DFT results

vdW-DF3-opt1 gives AgGa3P2Se2 [P-4m2] an electron effective mass m* of 0.06 m0.
HSE gives SnPbHgO2Cl2 [Cm] a calculated band gap Eg of 2.90 eV.
HSE gives tetragonal perovskite lead titanate (ε_biax = +3% in the (100) plane) a calculated min. direct gap of 3.793 eV.
HSE predicts that Ag1 Na1 Si1 Te4 Zn1 [I-4, #82] has a frequency of the lowest Γ-point optical mode (negative values denote imaginary frequencies) of 26.14 cm-1.